{"formula": "(001)Si/SiO2 structure (model no. 2)", "case": "interstitial H (charge -1; 3.8 Å into the amorphous SiO2 from the interface; nearest its centre are H at 0.0 Å, Si at 1.5 Å and O at 2.2 Å) in a stack", "xc": "PBEsol on HSE06 geometries", "remark": "atoms' shifts narrowly missed their lab check; one small model of the interface", "initial-state Si 2p binding-energy shift caused by the defect (one atom 1.5 Å from the defect's centre) [eV]": -1.80, "initial-state O 1s binding-energy shift caused by the defect (one atom 2.2 Å from the defect's centre) [eV]": -2.26, "initial-state O 1s binding-energy shift caused by the defect (one atom 2.3 Å from the defect's centre) [eV]": -2.07, "initial-state O 1s binding-energy shift caused by the defect (one atom 2.8 Å from the defect's centre) [eV]": -1.27, "initial-state O 1s binding-energy shift caused by the defect (one atom 2.9 Å from the defect's centre, the lower in value of 2 sorts there) [eV]": -1.42, "initial-state O 1s binding-energy shift caused by the defect (one atom 2.9 Å from the defect's centre, the higher in value of 2 sorts there) [eV]": -0.65}